First-principles data

DFT-r2SCAN gives Ti6CuAl5 in Cmmm, #65 an average Bader volume per Ti atom of 12.7 Å3, an average Bader volume per Cu atom of 19.5 Å3 and an average Bader volume per Al atom of 19.1 Å3.

DFT-r2SCAN predicts that ZrRhIrSn in F-43m, #216 has an average Bader volume per Zr atom of 12.5 Å3, an average Bader volume per Rh atom of 18.2 Å3, an average Bader volume per Ir atom of 21.8 Å3 and an average Bader volume per Sn atom of 16.5 Å3.

DFT-r2SCAN gives NbMnGaC in P-3m1, #164 an average Bader volume per Nb atom of 13.4 Å3, an average Bader volume per Mn atom of 10.2 Å3, an average Bader volume per Ga atom of 18.0 Å3 and an average Bader volume per C atom of 10.4 Å3.

r2SCAN+rVV10 predicts that Tl2Pb3USe6 in C2/m, #12 has an average Bader volume per Tl atom of 29.4 Å3, an average Bader volume per Pb atom of 27.1 Å3, an average Bader volume per U atom of 21.5 Å3 and an average Bader volume per Se atom of 32.7 Å3.

r2SCAN+rVV10 predicts that FrBaSbS4 in P2_1/m, #11 has an average Bader volume per Fr atom of 43.8 Å3, an average Bader volume per Ba atom of 27.2 Å3, an average Bader volume per Sb atom of 18.3 Å3 and an average Bader volume per S atom of 35.8 Å3.

DFT-r2SCAN gives Ta2Ru5CuB2 in P4/mbm, #127 an average Bader volume per Ta atom of 12.7 Å3, an average Bader volume per Ru atom of 15.1 Å3, an average Bader volume per Cu atom of 10.9 Å3 and an average Bader volume per B atom of 7.1 Å3.

r2SCAN+rVV10 predicts that matlockite-type calcium hydride bromide has an average Bader volume per Ca atom of 13.4 Å3, an average Bader volume per H atom of 10.4 Å3 and an average Bader volume per Br atom of 34.1 Å3.

r2SCAN+rVV10 gives CaY2Se4 in Imma, #74 an average Bader volume per Ca atom of 13.8 Å3, an average Bader volume per Y atom of 15.0 Å3 and an average Bader volume per Se atom of 37.7 Å3.

DFT-r2SCAN predicts that Ca4Al3Sn in Pmm2 has an average Bader volume per Ca atom of 16.7 Å3, an average Bader volume per Al atom of 38.8 Å3 and an average Bader volume per Sn atom of 49.1 Å3.

DFT-r2SCAN gives Pr6N3S4Br in Pnma, #62 an average Bader volume per Pr atom of 20.1 Å3, an average Bader volume per N atom of 18.6 Å3, an average Bader volume per S atom of 29.1 Å3 and an average Bader volume per Br atom of 33.1 Å3.

DFT-r2SCAN predicts that La6Al2N in Fm-3m has an average Bader volume per La atom of 27.7 Å3, an average Bader volume per Al atom of 39.3 Å3 and an average Bader volume per N atom of 13.1 Å3.

DFT-r2SCAN gives CaSi in Cmcm an average Bader volume per Ca atom of 15.1 Å3 and an average Bader volume per Si atom of 32.4 Å3.

DFT-r2SCAN predicts that TaAl in P2_1/m, #11 has an average Bader volume per Ta atom of 19.6 Å3 and an average Bader volume per Al atom of 13.6 Å3.

r2SCAN+U predicts that Sr2Pb2CuFeO6 in Pnc2 has an average Bader volume per Sr atom of 16.3 Å3, an average Bader volume per Pb atom of 23.5 Å3, an average Bader volume per Cu atom of 16.1 Å3, an average Bader volume per Fe atom of 7.4 Å3 and an average Bader volume per O atom of 13.9 Å3.

r2SCAN+rVV10 gives PaOBr in C2/m, #12 an average Bader volume per Pa atom of 20.7 Å3, an average Bader volume per O atom of 11.5 Å3 and an average Bader volume per Br atom of 34.3 Å3.

DFT-r2SCAN gives YbH2P2O7 in C2/c an average Bader volume per Yb atom of 15.7 Å3, an average Bader volume per H atom of 1.3 Å3, an average Bader volume per P atom of 2.9 Å3 and an average Bader volume per O atom of 17.3 Å3.